Ba2Pd6GaB (R-3m)
functional: DFT-r2SCAN
mean Bader basin volume V_Bader of Ba: 24.3 Å^3
mean Bader basin volume V_Bader of Pd: 20.5 Å^3
mean Bader basin volume V_Bader of Ga: 16.4 Å^3
mean Bader basin volume V_Bader of B: 7.3 Å^3